{"formula": "dried a-SiO2 with strained, exposed Si atoms and 1.4 free OH groups per nm²", "case": "C atom (in C3H8N; bonded to 3 H and C) of reacted Zr(NEtMe)4 (split into C9H24N3Zr (on O and Si) and C3H8N (on Si)), coverage 0.69 per nm²", "xc": "r2SCAN ΔSCF on r2SCAN+rVV10 geometries", "remark": "not checked against measurements; one small patch, and a learned potential made the glass; the surface is metastable, as it has a lower form; other products may be lower", "core-level C 1s binding-energy shift (relative to C bonded to 3 H and C in gaseous Zr(NEtMe)4) [eV]": -0.30, "initial-state part of the C 1s shift (relative to C bonded to 3 H and C in gaseous Zr(NEtMe)4) [eV]": 0.34, "final-state (screening) part of the C 1s shift (relative to C bonded to 3 H and C in gaseous Zr(NEtMe)4) [eV]": -0.64}